compound  symmetry  case  theory  lattice constant a [Å]  lattice constant c [Å]  density [g/cm³]  mean distance to the nearest neighbour [Å]  mean distance from the Zn site to its 5 nearest neighbours [Å]
CaRh2ZnSi  I4mm  at 5 GPa  r²SCAN  4.169  9.517  6.814  2.490  2.474